[r²SCAN] ordered Hf0.75Ti0.25As (No. 156): mean Bader charge (Hf) = 1.69 e, mean Bader charge (Ti) = 1.44 e, mean Bader charge (As) = -1.63 e